Simulation summary

compound & space group & theory & minimum waveguide pitch (two guides, λ = 1310 nm) [nm] \\
\hline
CuMg2InSe4 & Pmn21 & MPB, on r2SCAN with the gap of HSE06 & 1475 \\
ordered MgTe$_{0.25}$Se$_{0.5}$S$_{0.25}$ & P$\bar{4}$m2 & MPB, on r2SCAN+rVV10 with the gap of HSE06 & 1852 \\
CuInSeS & I212121 & MPB, on r2SCAN with the gap of HSE06 & 1054 \\
zinc cyanamide & P4$_2$/mmc & MPB, on r2SCAN with the gap of HSE06 & 3123 \\